Calculated properties

According to HISS, trivalent Si center back-bonded to two Si atoms and one O atom near the Si(001)/Al2O3 interface (0.6 Å into the Si from interface 1, the upper (001) face of Si against Al2O3, total charge 0, reaction: Si-H → bare Si + H on a nearby anion) (remark: one path at one site in one model; the products have a lower arrangement; the same calculation in HSE06 missed its lab check) has a reverse activation energy of 0.26 eV and a ΔE_rxn of 1.93 eV.
According to RPBE//r²SCAN+rVV10, the etch step (*Si)SiI3 + HI(g) → *SiH + SiI4(g) (HI breaking the last Si-Si back bond; once the site has reacted with 2 HI) on H-Si(111) surface with each top Si atom singly terminated (A_cell = 1.15 nm²) (remark: r2SCAN+rVV10 missed its lab check on barriers; a lower path may exist; may include the relief of strain in an etched pit; other bonds change too) has an activation energy of the reverse reaction starting from the adsorbed products of 3.06 eV.